Simulation summary

- free-standing brookite TiO₂ nanosheet with (210) faces and 4 cation layers, 4 adsorbed HF per face per 73 Å² surface unit cell, indices based on a 9.2 × 5.4 × 5.1 Å unit cell: r2SCAN+rVV10 (remark: not checked against measurements) mean Bader charge of the cations in cation layer 1, counted inward from the surface and averaged over the two faces 2.38 e, mean Bader charge of the cations in cation layer 2, counted inward from the surface and averaged over the two faces 2.35 e